First-principles data

In<sub>4</sub>Sc<sub>3</sub>La<sub>2</sub> (space group P2<sub>1</sub>/c)
functional: r2SCAN
mean Bader charge on lanthanum atoms: 1.34 e
mean Bader charge on scandium atoms: 1.42 e
mean Bader charge on indium atoms: -1.74 e